strontium thorate (R3c) was studied in HSE06, where its calculated direct gap Eg^dir equals 5.22 eV.
a (100)-oriented RhPdCu₂ZnAl₃ surface (P4/nmm) was studied in RPBE, where its RPBE adsorption energy of H equals -0.16 eV.
Within r2SCAN+U+rVV10, NaNi2AlO6 (Cc) is found to have a V/N of 11.2 Å³/atom.
Within r²SCAN, LuSc2Ge3 (Cmcm) is found to have a heat of formation of -0.88 eV atom⁻¹.